Calculated properties

Crystal & Symmetry & Case & Theory & Remark & Formation energy E_f [eV] \\
\hline
cubic CsCdCl3 & Pm-3m & neutral Cs interstitial, 40-atom cell, from the pure elements & HSE06 & doubtful: it includes the strain energy of another functional's geometry & 0.80 \\
Fe7Co & Pmmm & neutral Fe vacancy (site 4 of 5), 32-atom cell, Co-rich & vdW-DF2 & doubtful: it includes the strain energy of another functional's geometry & 1.60 \\
monoclinic ordered Sc0.2Al0.8N & Cm & neutral aluminum-site vacancy (VAl) (site 1 of 4), 50-atom supercell, referenced to the pure elements & HSE06 & doubtful: it includes the strain energy of another functional's geometry & 9.44 \\
trigonal In5AlAs6 & P31m & neutral indium-site vacancy (VIn) (site 1 of 2), 36-atom supercell, referenced to the pure elements & r²SCAN+D3(BJ)-ATM & doubtful & 3.88 \\